tetragonal ordered NiZr$_{0.25}$Ti$_{0.75}$ (I4/mmm, no. 139) by SevenNet-l3i5 (machine-learned potential) (remark: doubtful: the cell and its end members may not have kept one structure) → energy of mixing ΔE$_{mix}$ (reference states: NiTi and NiZr, both in space group I4/mmm) 31.75 meV atom⁻¹